{"compound": "CaLa2Sb2", "space_group": "I4/mmm, No. 139", "method": "r²SCAN", "E_f [eV atom⁻¹]": -1.24}
{"compound": "Ca2HgSe3", "space_group": "Cc, No. 9", "method": "r²SCAN+rVV10", "E_f [eV atom⁻¹]": -1.37}
{"compound": "Ca24Co5RhO36", "space_group": "P-3, No. 147", "method": "r²SCAN+U", "E_f [eV atom⁻¹]": -2.68}
{"compound": "KCd2Sb2", "space_group": "I4/mmm", "method": "r²SCAN+rVV10", "E_f [eV atom⁻¹]": -0.30}